Computed values

DFT (r2SCAN) predicts that Ti2Cd in I4/mmm has a product of resistivity and electron mean free path along the c direction of 31.45 10⁻¹⁶ Ω m².